Computed values

PBEsol gives a single antimony atom on the (0001) face of zirconium a shortest distance to an Zr atom at the transition state of the lowest-barrier hop of 2.87 Å, a transition-state height above the clean surface's topmost atom, for the lowest-barrier hop of 2.24 Å and a magnitude of the adatom's Hirshfeld spin moment at the transition state of the lowest-barrier hop of 0.00 μ_B.